Computed values

triclinic Mo8NbTaW2 (space group P-1) / vdW-DF2 / formation enthalpy -0.08 eV per atom
tetragonal P2PtSi (space group P-4m2) / RPA@r²SCAN / formation enthalpy -0.27 eV per atom
Sr2BaCd (space group P4mm) / SevenNet-0 (machine-learned potential) / formation enthalpy -0.21 eV per atom
orthorhombic AsGeHgP (space group I212121) / HSE06 (remark: doubtful: it includes the strain energy of another functional's geometry) / formation enthalpy -0.02 eV per atom
monoclinic Co2Fe (space group C2/c) / PBEsol / formation enthalpy 0.06 eV per atom
tetragonal Fe4Ga2TaV (space group I4/mmm) / LDA (remark: doubtful: it includes the strain energy of another functional's geometry) / formation enthalpy -0.34 eV per atom
orthorhombic O3SrZn2 (space group Immm) / r2SCAN / formation enthalpy -2.09 eV per atom
monoclinic ordered Ta0.75Nb0.25As (space group C2) / PBEsol / formation enthalpy -0.64 eV per atom
TaNb3C2P2 (space group P3m1) / mBEEF / formation enthalpy -0.79 eV per atom
LiScSnPbO6 (space group R3) / SevenNet-l3i5 (machine-learned potential) / formation enthalpy -1.91 eV per atom
hexagonal Cu2In3La (space group P6/mmm) / r2SCAN / formation enthalpy -0.33 eV per atom
ScPdAg4 (space group F-43m) / HSE06 / formation enthalpy -0.13 eV per atom
tetragonal ScZr2 (space group I4/mmm) / r²SCAN+SOC / formation enthalpy 0.05 eV per atom
orthorhombic GeNb2Ni2Si (space group Imma) / TM / formation enthalpy -0.69 eV per atom
tetragonal LaMg6Zr (space group P4/mmm) / r2SCAN / formation enthalpy -0.01 eV per atom
tetragonal Na2O4Te (space group I4/mmm) / PBEsol / formation enthalpy -1.36 eV per atom [expt.: Na2O4Te (phase not stated): formation enthalpy -1270.7 kJ/mol (298 K)]
orthorhombic Ca2NO3Ta (space group Cmcm) / HSE06 / formation enthalpy -2.61 eV per atom
trigonal Br2ClNa3 (space group P-3m1) / r2SCAN / formation enthalpy -1.96 eV per atom
monoclinic CoCu10Ni (space group C2/m) / r²SCAN+rVV10 / formation enthalpy 0.05 eV per atom
hexagonal AgCsTe (space group P63/mmc) / SevenNet-l3i5 (machine-learned potential) / formation enthalpy -0.67 eV per atom
tetragonal AgAlSiTe4 (space group I-4) / PBEsol / formation enthalpy -0.19 eV per atom
orthorhombic InLa (space group Cmcm) / LDA (remark: doubtful: it includes the strain energy of another functional's geometry) / formation enthalpy -0.45 eV per atom
tetragonal CaKSb (space group P4/nmm) / r²SCAN+D3(BJ) (remark: doubtful: it includes the strain energy of another functional's geometry) / formation enthalpy -0.98 eV per atom
tetragonal AlCNb (space group P4/nmm) / PBEsol / formation enthalpy -0.28 eV per atom
cubic InNTi3 (space group Pm-3m) / SCAN / formation enthalpy -1.02 eV per atom
hexagonal AuPt (space group P63/mmc) / MS2 / formation enthalpy 0.05 eV per atom
monoclinic Cs2Ge2S2Se2Sr (space group C2/m) / PET-MAD-S 1.6+D3(BJ) (machine-learned potential) / formation enthalpy -1.23 eV per atom
orthorhombic Al2PtRu2Ti (space group Cmmm) / HSE06 / formation enthalpy -1.11 eV per atom
SrMgPtGe2 (space group I-4m2) / r2SCAN / formation enthalpy -0.70 eV per atom
rhombohedral LuS2Tl (space group R-3m) / r2SCAN / formation enthalpy -1.69 eV per atom
tetragonal KMg2RbSb2 (space group P4mm) / PBEsol / formation enthalpy -0.59 eV per atom
trigonal Al4Cu2IrPt (space group P3m1) / r²SCAN+SOC / formation enthalpy -0.65 eV per atom